Crystal; Space group; Case; Functional; Remark; Surface energy γ [J/m2]
Ca3CuN2O; P4/mmm; (110) surface, 9.8 Å film; HISS; doubtful: it includes the strain energy of another functional's geometry; 0.63
Mg5LaY2; I4/mmm, tetragonal; (100) surface, 13.2 Å slab; PET-OMAD-S (machine-learned potential); -; 0.79
SrRh2; P63/mmc; (10-10) surface, 14.0 Å film; DFT (PBEsol); -; 1.22
Pt3Sn4; C2/m, monoclinic; (110) surface, 8.0 Å slab; DFT (r2SCAN); -; 1.05
β-molybdenum digermanide; I4/mmm, tetragonal; (100) surface, 9.9 Å slab; DFT (LDA); doubtful: it includes the strain energy of another functional's geometry; 2.30
KHI2; I4/mcm; (100) surface, 7.9 Å film; DFT (PBEsol); -; 0.08
InAlS2; C2/m, monoclinic; (110) surface, 15.2 Å slab; DFT (r2SCAN); doubtful: it includes the strain energy of another functional's geometry; 0.67
Y3IrO; Cmcm, orthorhombic; (100) surface, 5.5 Å slab; SevenNet-l3i5 (machine-learned potential); -; 0.80
YRh2B2C; I4/mmm, tetragonal; (100) surface, 7.5 Å slab; hybrid DFT (HSE06); doubtful: it includes the strain energy of another functional's geometry; 1.98
Ta3Pd; Cmmm, orthorhombic; (100) surface, 5.2 Å slab; PET-OMat-S (machine-learned potential); -; 2.44
Ta6CrRu; I4/mmm, tetragonal; (100) surface, 11.2 Å slab; vdW-DF-cx; doubtful: it includes the strain energy of another functional's geometry; 3.21
MgZn3Te4; P3m1; (11-20) surface, 4.3 Å film; DFT (r2SCAN); -; 0.25
Zr2S3; R-3, rhombohedral; (11-20) surface, 9.2 Å slab; r2SCAN+SOC; doubtful: it includes the strain energy of another functional's geometry; 0.83
lanthanum lutetium oxide; P3m1, trigonal; (11-20) surface, 5.6 Å slab; AM05; -; 1.29
vanadyl molybdate; Cm, monoclinic; (010) surface, 9.3 Å slab; BLYP; doubtful: it includes the strain energy of another functional's geometry; 0.55
Ni3Sb; I4/mmm, tetragonal; (100) surface, 3.7 Å slab; DFT (r2SCAN); -; 1.69
calcium metavanadate; C2/c, monoclinic; (001) surface, 11.1 Å slab; r2SCAN+D3(BJ); -; 0.73
AgSn4Sb5; I4/mmm; (110) surface, 12.0 Å film; SOGGA; doubtful: it includes the strain energy of another functional's geometry; 0.40
Sc5Pd4Al; P4/mmm, tetragonal; (110) surface, 9.3 Å slab; PET-OMat-S (machine-learned potential); -; 1.14
W2Si; Fddd; (010) surface, 6.3 Å film; DFT (PBEsol); -; 2.87
La4RuAu; C2/c, monoclinic; (100) surface, 8.3 Å slab; hybrid DFT (HSE06); doubtful: it includes the strain energy of another functional's geometry; 0.81
NiCuTe; P4/nmm, tetragonal; (001) surface, 11.5 Å slab; PET-OMat-S (machine-learned potential); -; 0.42
Cd3Zn2S5; Imm2, orthorhombic; (100) surface, 7.9 Å slab; hybrid DFT (HSE06); -; 0.40
TaMo; Pmmm, orthorhombic; (110) surface, 11.7 Å slab; EAM (force field); -; 2.52